First-principles data

At the DFT (r2SCAN) level, the copper palladium sulfide Cu$_4$PdS$_4$ [I-42m, no. 121] shows a plasma energy of 2.85 eV, a square root of the mean-square Fermi velocity of 2.92 ×10⁵ m/s, a ρλ of 19.2 ×10⁻¹⁶ Ω m², a lowest plasma frequency ω$_p$ of 2.23 eV, a highest plasma frequency ω$_p$ in any direction of 3.11 eV and a ρ$_{0λ}$ along the best axis of 15.7 ×10⁻¹⁶ Ω m².
At the DFT (r2SCAN) level, ZnIn2Ga [R3m] shows a plasma energy of 8.60 eV, a square root of the mean-square Fermi velocity of 13.2 ×10⁵ m/s, a ρλ of 9.23 ×10⁻¹⁶ Ω m², a lowest plasma frequency ω$_p$ of 8.10 eV, a highest plasma frequency ω$_p$ in any direction of 9.52 eV and a ρ$_{0λ}$ along the best axis of 7.89 ×10⁻¹⁶ Ω m².
At the DFT (r2SCAN) level, MgZrIr2 [Fm-3m] shows a plasma energy of 2.15 eV, a square root of the mean-square Fermi velocity of 6.17 ×10⁵ m/s and a ρλ of 68.7 ×10⁻¹⁶ Ω m².
According to DFT (r2SCAN), the scandium titanium nitride Sc$_5$TiN$_6$ [C2/m, no. 12] has a plasma energy of 3.95 eV, a square root of the mean-square Fermi velocity of 6.79 ×10⁵ m/s, a ρλ of 21.7 ×10⁻¹⁶ Ω m², a lowest plasma frequency ω$_p$ of 3.78 eV, a highest plasma frequency ω$_p$ in any direction of 4.20 eV and a ρ$_{0λ}$ along the best axis of 19.4 ×10⁻¹⁶ Ω m².
At the DFT (r2SCAN) level, ZrPd6Sn [P4/mmm] shows a plasma energy of 3.40 eV, a square root of the mean-square Fermi velocity of 5.88 ×10⁵ m/s, a ρλ of 25.7 ×10⁻¹⁶ Ω m², a lowest plasma frequency ω$_p$ of 3.23 eV, a highest plasma frequency ω$_p$ in any direction of 3.49 eV and a ρ$_{0λ}$ along the best axis of 24.4 ×10⁻¹⁶ Ω m².
According to DFT (r2SCAN), tau-B$_6$Hf$_3$Ni$_{20}$ has a plasma energy of 2.55 eV, a square root of the mean-square Fermi velocity of 1.95 ×10⁵ m/s and a ρλ of 16.0 ×10⁻¹⁶ Ω m².
At the DFT (r2SCAN) level, intermetallic TiMoPt$_2$ [P4/mmm, no. 123] shows a plasma energy of 5.58 eV, a square root of the mean-square Fermi velocity of 6.00 ×10⁵ m/s, a ρλ of 9.89 ×10⁻¹⁶ Ω m², a lowest plasma frequency ω$_p$ of 5.26 eV, a highest plasma frequency ω$_p$ in any direction of 6.19 eV and a ρ$_{0λ}$ along the best axis of 8.83 ×10⁻¹⁶ Ω m².
According to DFT (r2SCAN), intermetallic Mg$_2$CuGa [Cmcm, no. 63] has a plasma energy of 5.80 eV, a square root of the mean-square Fermi velocity of 8.56 ×10⁵ m/s, a ρλ of 13.5 ×10⁻¹⁶ Ω m², a lowest plasma frequency ω$_p$ of 3.43 eV, a highest plasma frequency ω$_p$ in any direction of 7.04 eV and a ρ$_{0λ}$ along the best axis of 9.20 ×10⁻¹⁶ Ω m².